Simulation summary

Within mBEEF, a (10-11)-oriented surface of Nb5Ta2 (R-3m) (film 7.9 angstroms in thickness) (remark: doubtful: it includes the strain energy of another functional's geometry) is found to have a surface energy per unit area of 2.45 J m-2.
The (001) surface of Ta3Al2C (P4132) (5.3 Å film) was studied in PBEsol, where its surface energy per unit area equals 3.05 J m-2.
Within r2SCAN, a (100)-oriented surface of Pd2NpSi2 (I4/mmm) (film 6.0 angstroms in thickness) (remark: not the ground state) is found to have a surface energy per unit area of 1.52 J m-2.
Within PET-MAD-S 1.6 (machine-learned potential), a (100)-oriented surface of ordered In0.8Al0.2P0.4Sb0.6 (C2) (film 14.6 angstroms in thickness) is found to have a surface energy per unit area of 0.76 J m-2.